DFT results

amorphous In-Zn oxide (In:Zn = 1:3), O atom (neighbours Zn at 2.00 Å (which has 5 O), Zn at 2.03 Å (4 O), Zn at 2.03 Å (5 O), In at 2.11 Å (5 O); 2.57 Å from the defect) at interstitial H (charge 0; as H on metal; nearest metals Zn at 1.7 Å, Zn at 2.1 Å, Zn at 2.5 Å, Zn at 2.8 Å and Zn at 3.1 Å) / HSE06 on r2SCAN geometries (remark: a learned potential made the glass; the structure isn't a minimum in HSE06; this form is never the stable one in HSE06) / isotropic ¹⁷O hyperfine constant a_iso -26.2 MHz / smallest-magnitude ¹⁷O A-tensor principal component -8.5 MHz / principal value of A(¹⁷O) with the second-largest magnitude -8.5 MHz / ¹⁷O hyperfine principal value (largest in magnitude) -61.7 MHz
rock salt AlN with Mg on 25% of the cation sites and Mo on 8.33% of the cation sites, stress-free, one quasi-random Al32Mg12Mo4N48 cell / r2SCAN+rVV10 / CN_eff(Al) 5.8 / average bond length of Al 2.036 Å / CN_eff(Mg) 5.9 / average bond length of Mg 2.133 Å / CN_eff(Mo) 5.2 / average bond length of Mo 1.983 Å
(1̄11)-oriented monoclinic ZrO₂ after surface hydroxylation (4.5 × 10¹⁴ OH/cm² in bridging sites), surface O atom (bonded to Zr, and to Hf of the adsorbate; accepting an H bond from O; 0.4 Å above the adsorbate-free surface's top heavy atom) beside the adsorbed product of the step O-H* + Hf(NEtMe)4 → O-Hf(NEtMe)3* + HNEtMe, coverage 0.75 per nm² / PBEsol ΔSCF on r2SCAN+rVV10 geometries (remark: its lab check passed, but had no case like this; the product may have lower forms) / O 1s XPS binding energy referred to the vacuum level of the surface before adsorption and calibrated to a single measured peak 534.58 eV / O 1s relative binding energy (substrate line set to zero) -0.25 eV
Ni₂Si (space group Pnma), stoichiometric crystal / r2SCAN + transition-state theory with r2SCAN vibrations (remark: this method missed its lab check on diffusion in compounds; a lower path may exist) / activation energy for net-transport (non-tracer) diffusion of Ni along the c axis at 300 °C 2.00 eV / log10 of the mass-transport (non-tracer) diffusion coefficient of Ni along the c axis in cm²/s at 100 °C -28.8 / log10 of the mass-transport (non-tracer) diffusion coefficient of Ni along the c axis in cm²/s at 300 °C -19.4 / log10 of the mass-transport (non-tracer) diffusion coefficient of Ni along the c axis in cm²/s at 400 °C -16.8 / pre-exponential factor of the net-transport (non-tracer) diffusion coefficient of Ni along the c axis 0.01 cm²/s / activation volume for net-transport (non-tracer) diffusion of Ni along the c axis 0.70 atomic volumes
first transition state in the aqueous cleavage of the Si-N bond of Si(NH2)2(OH)-NHSiH3 (a cluster model of silicon nitride) by NH2OH (by its O), 3 further explicit waters, etchant at 1 mol/L, associative path; at this point: Si-O forms / B3LYP-D4/C-PCM / d(Si–N) for the bond to the leaving group 1.729 Å / imaginary-mode frequency νi (magnitude) 126 cm-1 / length of the forming Si–O bond 2.469 Å / angle θ between the incipient bond and the bond to the leaving group (LG) 89 deg
Li₂AuGa (space group F4̄3m), r2SCAN structure / r2SCAN + spin-orbit coupling / specific Sharvin conductance, (001) plane 0.824 ×10¹⁵ S/m² / specific Sharvin conductance, (110) plane 0.810 ×10¹⁵ S/m² / specific Sharvin conductance, (111) plane 0.828 ×10¹⁵ S/m²
gas-phase reaction HfMe2 → HfMe + Me / a collision-limit estimate on PBE0-D3(BJ) (remark: not checked against measurements; spin-orbit coupling is treated only roughly) / maximum possible log10 k∞ at 200 °C, k∞ in s⁻¹ -16.3 / maximum possible log10 k∞ at 300 °C, k∞ in s⁻¹ -10.6 / maximum possible log10 k∞ at 400 °C, k∞ in s⁻¹ -6.5
an SnS-type monolayer of SnS, at +2% strain along the armchair axis with the other axis held, in a form with no polar shift, on the polar form's lattice / r2SCAN+rVV10 (remark: not checked against measurements) / relative energy (polar phase set to zero) 179.76 meV per 4-atom cell
Co (space group Fm3̄m), freestanding 1.4 nm thick membrane with (111) surface orientation, made, 7 atomic layers, 300 K, current along [1-21] / r2SCAN on rescaled PBEsol geometries (remark: not checked against measurements) / G_ball/W 20.0 G₀/nm / ballistic conductance normalised to cross-sectional area 1.09 ×10¹⁵ S/m² / ratio of ballistic conductance per cross-sectional area to that of the bulk 0.863 / σ/σ_bulk in the constant relaxation time approximation with τ = τ_bulk 0.864 / ratio of majority-spin to total ballistic conductance 49 %
freestanding Hf₀.₅Zr₀.₅O₂ membrane with (011) faces and 8 cation layers, derived from the polar oIII polymorph (Pca2_1), polar axis c, Hf and Zr in alternate planes, at -1.5% biaxial strain, with 1 × (OH⁻ added on the positive face and H⁺ added on the negative face) per 36 Å² cell / one-shot HSE06 on r2SCAN+rVV10 orbitals and geometries (remark: not checked against measurements; rough, as the bare film leaves this phase) / E(products) − E(reactants) per pair of charges put on the faces when the bare slab takes up H₂O -0.658 eV
amorphous SiO₂ surface bearing 4.1 OH groups per nm², tris(cyclopentadienyl)lanthanum adsorbed, 1.45 nm² cell / transition-state theory on rev-vdW-DF2//r2SCAN+rVV10 (remark: not checked against measurements; one patch of a glass that a learned potential made; the slab has a lower form) / activation energy of non-dissociative desorption at 250 °C (Arrhenius) 1.28 eV / log10 k_des (k_des in s⁻¹) for desorption of the intact molecule at 150 °C 2.6 / log10 k_des (k_des in s⁻¹) for desorption of the intact molecule at 250 °C 5.6 / log10 k_des (k_des in s⁻¹) for desorption of the intact molecule at 350 °C 7.6 / log10 k_des (k_des in s⁻¹) for desorption of the intact molecule at 450 °C 9.0
a 4-layer stack of InSe in AbbA BccB CaaC BccB stacking, sites lettered from the bottom, anions in capitals / rev-vdW-DF2 with spin-orbit coupling (remark: not checked against measurements) / contribution of layer 1 from the bottom to the conduction band minimum 22 % / contribution of layer 2 from the bottom to the conduction band minimum 27 % / contribution of layer 3 from the bottom to the conduction band minimum 28 % / contribution of layer 4 from the bottom to the conduction band minimum 23 %
amorphous oxide of In and Zn in the atomic ratio 1:2, O atom (bonded to 1 In and 3 Zn; 2.75 Å from the defect) at an O vacancy holding one H (charge +1; as H on metal; the missing O was bonded to 2 In and 2 Zn; nearest metals Zn at 1.9 Å, In at 2.1 Å, In at 2.3 Å, Zn at 2.9 Å and Zn at 3.5 Å) / r2SCAN meta-GGA (remark: not checked against measurements; a learned potential made the glass; without the cell's charged background, about 0.2 eV higher per unit of positive charge; with the core hole its sign may differ) / initial-state ΔBE(O 1s) vs. the O mean in the defect-free film 0.26 eV / O 1s BE shift (initial state only, same atom, defective minus pristine) 0.18 eV
reaction [Al(H₂O)₆]³⁺ + C₂H₄NO₂⁻ ⇌ [Al(C₂H₅NO₂)(OH)(H₂O)₄]²⁺ + H₂O in aqueous solution, ligand, in any protonation state: glycinate / r2SCAN-D4/SMD//B3LYP-D4 with 12 explicit outer waters (remark: the same calculation in ωB97M-V/SMD missed its lab check; the method's mean absolute error on like measurements is 1.9 log units) / binding constant expressed as log10 K at 25 °C 6.6
amorphous Ta₂O₅ surface bearing 4.7 OH groups per nm², reaction C4H12NSi* + H2 → C4H13NSi + H* at a full inhibitor layer of bis(dimethylamino)dimethylsilane (bound by SiMe2(NMe2)2 + H* → SiC4H12N* + C2H7N; 3.1 per nm²), 1.27 nm² cell, gas at 10 Pa / transition-state theory on HSE06-D3(BJ)//r2SCAN+rVV10 (remark: r2SCAN+rVV10 missed its lab check on layers' densities and losses; from a constrained structure, not a true saddle; one patch of a glass that a learned potential made; the slab has a lower form; with estimated vibrations) / log10 of the forward rate constant from the adsorbed state (s⁻¹) at 250 °C -13.6
electron-induced cleavage of a free SiCl(NH₃) molecule into neutral SiCl, the NH₃⁺ fragment ion and 2 outgoing electrons / CCSD(T)//ωB97X-D3(BJ) (remark: not checked against measurements) / reaction threshold energy from thermochemistry at 0 K 10.95 eV
aqueous conversion of [Zn(C2H3N3)(H2O)5]²⁺ (octahedral, singlet, ligand bound by 1 ring N, protonated at ring N) to [Zn(C2H3N3)(H2O)4]²⁺ (trigonal bipyramidal, singlet, ligand bound by 1 ring N, protonated at ring N), balanced by liquid water; ligand, in any protonation state: 1,2,4-triazole / ωB97M-V/SMD//B3LYP-D4 with no outer waters (remark: not checked against measurements) / change in standard Gibbs free energy at 25 °C 13.0 kJ/mol
gas-phase reaction Al(C2H5)Br2 → Al(C2H5)Br + Br / ωB97M(2)//PBE0-D3(BJ) (remark: not checked against measurements) / ΔH_298K of reaction 426.5 kJ/mol
low-density a-InGaZnO₄ model with ρ = 5.53 g·cm⁻³, Zn atom (bonded to 4 O; 3.54 Å from the defect) at interstitial H (charge -1; as a hydroxyl; nearest metals Zn at 2.3 Å, In at 2.5 Å, In at 2.6 Å, In at 3.0 Å and Ga at 3.5 Å) / HSE06 on r2SCAN geometries (remark: such values missed their lab check; a learned potential made the glass; metals trap two of the electrons, and in HSE06 such forms are almost never as stable as charge +1; includes a lasting rearrangement of the glass) / ⁶⁷Zn NQCC (C_Q) 20.8 MHz
gas-phase reaction RuHF2 → RuF + HF / PBE0-D3(BJ) (remark: not checked against measurements; the saddle lies below the separated products) / single-step enthalpy barrier at 298 K 142.5 kJ/mol / ΔS^‡ for one step at 298 K, 1 bar 5 J/(mol K)
W (space group Im-3m), interstitial N, in the lowest form on its migration path / GGA-PBEsol (remark: this method missed its lab check) / relaxation volume ΔV_rel 7.4 Å3
OBO* → BO* + O* on Rh(111) / optB88-vdW//rev-vdW-DF2 (remark: not checked against measurements) / reaction energy for separately adsorbed reactants and products 0.56 eV
gaseous WF(OH), name: fluoro(hydroxo)tungsten / ωB97M-V//ωB97X-D3(BJ) (remark: the singlet is spin-contaminated, so the true gap is probably about twice this; a ground state's spin is unsure) / singlet–triplet electronic energy gap (ES − ET) 0.35 eV
diamond cubic Si (space group Fd-3m), In migration by the vacancy mechanism, path: the lowest for long-range travel, on Si's site, paired with a vacancy of Si, charge 0 / HSE06 hybrid DFT (remark: the same calculation in r2SCAN missed its lab check) / activation volume for migration (positive when the barrier increases with pressure) 1.4 Å3 / minimum ∂Em/∂ε_biax over orientations, (001) plane, tensile strain positive -27 meV/% / biaxial strain sensitivity of the activation energy for migration, (001) plane, tension positive, signed maximum over orientations 5 meV/% / (∂Em/∂ε)_min over orientations, uniaxial stress along [110], tension positive -85 meV/% / max. dE_m/dε over orientations (uniaxial stress ∥ [110], tensile ε > 0) 85 meV/%
bare Cu(111) slab, reaction Ru(dmbd)(CO)3 → Ru(dmbd)(CO)2* + CO* (Ru(dmbd)(CO)3 = tricarbonyl(2,3-dimethylbutadiene)ruthenium) at a full inhibitor layer of 3-hexyne (bound by hexyne → C6H9* + ½ H2; 2.7 per nm²), less one molecule per cell,, 1.48 nm² cell / optB88-vdW//r2SCAN+rVV10 (remark: not checked against measurements; the inhibitors move aside, over an unknown barrier) / reaction energy before product desorption, relative to the separated reactants -0.33 eV
La2CuGe6 (space group Amm2), r2SCAN structure, axes b < a < c / HSE06 + Boltzmann transport with a constant mean free path (remark: the same calculation in r2SCAN missed its lab check; so anisotropic that a polycrystal's value can lie far from the mean) / apparent charge-carrier density from the modulus of the mean Hall constant at 295 K 0.587 ×10²² cm⁻³ / Hall-effect mobility at 295 K per nm of carrier mean free path 4.02 cm2/V·s
Cu₂O(100) slab with 5.6 bridge-bonded OH per nm² (native Cu oxide model), reaction Ru(EtCp)2 → C14H17Ru* + H* (by C-H scission, and then H2O leaves to the gas, taking the surface's OH with it; Ru(EtCp)2 = bis(ethylcyclopentadienyl)ruthenium), 1.43 nm² cell, gas at 10 Pa / transition-state theory on optB88-vdW//r2SCAN+rVV10 (remark: r2SCAN+rVV10 missed its lab check on sticking probabilities; an upper limit) / log10 of the site-normalised net rate (s⁻¹) at 150 °C, parallel reactions not considered -5.5 / log10 of the site-normalised net rate (s⁻¹) at 250 °C, parallel reactions not considered -4.5 / log10 of the site-normalised net rate (s⁻¹) at 350 °C, parallel reactions not considered -3.8 / log10 of the site-normalised net rate (s⁻¹) at 450 °C, parallel reactions not considered -3.3
the gas-phase reaction Fe(thd)2 → Fe(thd) + thd, thd: 2,2,6,6-tetramethyl-3,5-heptanedionato / a collision-limit estimate on r2SCAN-D4//PBE0-D3(BJ) (remark: not checked against measurements; a ground state's spin is unsure) / maximum possible log10 k∞ at 200 °C, k∞ in s⁻¹ -31.7 / maximum possible log10 k∞ at 300 °C, k∞ in s⁻¹ -22.3 / maximum possible log10 k∞ at 400 °C, k∞ in s⁻¹ -15.7
ionization of aqueous C₂H₃N₃ to C₂H₂N₃⁻ and H⁺, ligand, in any protonation state: 1,2,4-triazole / ωB97M-V/SMD//B3LYP-D4 with 12 explicit outer waters plus a DLPNO-CCSD(T) correction found without them (remark: the method's mean absolute error on like measurements is 1.0 log units) / acid ionization constant (pK_a) at 25 °C 9.3
the gas-phase dissociation MoH2Cl4 → MoHCl4 + H / B2GP-PLYP-D3(BJ)//ωB97X-D3(BJ) (remark: not checked against measurements; the neutral has a lower form) / BDE at 0 K 1.53 eV
amorphous In-Ga-Zn oxide (In:Ga:Zn = 2:1:1), In atom (bonded to 6 O; 3.13 Å from the defect) at interstitial H (charge +1; as a hydroxyl; nearest metals Ga at 2.5 Å, Zn at 2.6 Å, In at 2.7 Å, Zn at 2.8 Å and In at 3.0 Å) / r2SCAN meta-GGA (remark: not checked against measurements; a learned potential made the glass; includes a lasting rearrangement of the glass; without the cell's charged background, about 0.2 eV higher per unit of positive charge; with the core hole its sign may differ) / initial-state ΔBE(In 1s) vs. the In mean in the defect-free film -0.28 eV / In 1s BE shift (initial state only, same atom, defective minus pristine) -0.06 eV
hexagonal BN, ruthenium-on-boron substitution / HSE06 hybrid DFT / ZPL energy for hole capture by the -1 charge state 3.38 eV / E_rel (h⁺ capture at q = -1) 0.82 eV / average phonon energy for hole capture in charge state -1 89 meV / classical hole capture barrier (q = -1) 2.02 eV / PL peak position for radiative hole capture by the -1 charge state 2.57 eV / emission bandwidth at room temperature for hole capture by a center of charge -1 0.66 eV